Computed values

Li₂AuP [P3̄m1], neutral Au on the P site, +1.2% biaxial strain in the (0001) plane of the ordered structure, 72-atom supercell, referenced to the pure elements by PBE+D3(BJ) (remark: doubtful: it includes the strain energy of another functional's geometry) -> formation energy E_f 1.3 eV
InGaO₃ [Cm], neutral Cu interstitial defect, supercell size: 30 atoms, reference: pure elements by PBEsol -> formation energy E_f 2.3 eV
Pt₂Al₃ [P3̄m1], neutral O interstitial defect, 30-atom simulation cell, Pt-rich chemical potentials by SevenNet-0 (machine-learned potential) -> formation energy E_f -1.0 eV
Sb₄STe₅ [P1], neutral Sb-site vacancy (site 2 of 4), supercell size: 30 atoms, reference: pure elements by PBE+D3(BJ) -> formation energy E_f 1.6 eV
Ba₃AlNbO₇ [I4mm], neutral Ba interstitial, supercell size: 24 atoms, reference: pure elements by PBE (remark: doubtful: it includes the strain energy of another functional's geometry) -> formation energy E_f 6.0 eV
beta-CsCl, neutral Cl interstitial, 32-atom simulation cell, Cs-rich chemical potentials by PET-OMat-S (machine-learned potential) -> formation energy E_f 3.9 eV
Na₂CuF₄ [P2₁/c], neutral O interstitial defect, supercell size: 28 atoms, reference: pure elements by PBEsol -> formation energy E_f 1.7 eV
In₂AsSb [P3m1], neutral In on the Sb site, in-plane strain: +1% biaxial, plane: (0001), cell size: 36 atoms, μi = μi(pure element) by PBE (remark: doubtful) -> formation energy E_f 1.2 eV